DFT results

formula; system; theory; remark; segregation energy from a substitutional site in bulk RhAl (negative if bound) (most stable site) [eV]
Zr substituting for Al at the Σ5 (310)[001] symmetric tilt grain boundary in CsCl-type RhAl; one solute atom per 0.84 nm²; RPBE; not checked against measurements; -1.01